DFT results

Niobium replacing gallium (NbGa) in beta-GaTe (1 in 16) was studied in rVV10 (remark: doubtful: a missing or small moment may come from starting with too little spin, or none), where its substitution energy equals 2.25 eV. The (10-11) facet of Hf5N4 (hafnium nitride) (#166) (5.5 Å film) was studied in PET-OMAD-S (machine-learned potential) (remark: doubtful: the cells may differ in a second way, such as a distortion that only some of them made, so their differences needn't come from the stated change), where its surface energy σ equals 2.34 J/m2. The neutral lanthanum self-interstitial (La_i) in intermetallic La3IrPd2Sn3 (#189) (27-atom cell) was studied in AM05, where its density of states within about 0.4 eV of the Fermi energy equals 0.505 states/eV per atom. intermetallic Ti2Sn (#62) was studied in r²SCAN, where its density of states within about 0.4 eV of the Fermi energy equals 0.935 states/eV per atom. A (10-10) surface slab of Ti6NiAs2 (titanium nickel arsenide) (about 12 Å thick (on the ordered crystal's own axes)) was studied in r²SCAN (remark: doubtful), where its work function equals 3.76 eV. The (100) facet of Au2Cu8Ge (gold copper germanide) (#12) (12.6 Å film) was studied in r²SCAN, where its avg. NN distance r_NN equals 2.525 Å, its slab thickness between the outermost nuclei equals 10.63 Å and its shortest interatomic distance equals 2.498 Å. The (110) facet of Mn5Si (manganese silicide) (#123) (5.8 Å film) was studied in PBEsol+DMFT, where its maximum PM-phase persistent d-shell moment equals 3.643 μB and its instantaneous d-shell moment (maximum over sites) equals 3.777 μB. Within PET-MAD-S 1.6 (machine-learned potential), neutral hafnium on the titanium site (HfTi) in Hf2Ti2N3 (hafnium titanium nitride) (#2) (35-atom cell, from the pure elements) is found to have an E_form of 0.56 eV. Na4NpO5 (sodium neptunium oxide) (#87) was studied in HSE, where its calculated energy separation between the highest filled and lowest empty states equals 4.053 eV and its max. atomic spin moment m_s equals 1.246 μB. Within rVV10, a freestanding sheet of SnGeIn4Te8 (#12) (2 layers) is found to have an E_vac − E_VBM of 5.21 eV. Within GGA-PBEsol, neutral phosphorus on the ruthenium site (PRu) in SrRu2SiP (#107) (25-atom cell) is found to have a density of states within about 0.4 eV of the Fermi energy of 0.444 states/eV per atom. Within r²SCAN, the (11-20) surface of Mg2Cd3S4Te (R3m) (6.3 Å film) is found to have an E_vac − E_VBM of 5.91 eV. Mercury replacing aluminum (HgAl) (next to 6 Al and 6 Co) in intermetallic Co3CuAl3 (#160) (16.7% Hg) was studied in r²SCAN, where its density of states within about 0.4 eV of the Fermi energy equals 0.621 states/eV per atom and its max. atomic spin moment m_s equals 1.961 μB. Aluminum replacing palladium (AlPd) in MoSi2-type Ti2Pd (#139) (1 in 9) was studied in r²SCAN, where its unit-cell edge length a equals 3.086 Å, its lattice parameter c equals 10.12 Å, its ⟨d_NN⟩ (dopant site, 8-fold coordination) equals 2.775 Å and its volume change per atom equals 0.776 %. Within HSE, the (100) facet of intermetallic BaMgPt2Al (#119) (4.3 Å film) is found to have a calculated E_gap of 0.00 eV. YGaO3 (yttrium gallium oxide) (#167) was studied in HSE, where its ΔH_f equals -2.78 eV/atom.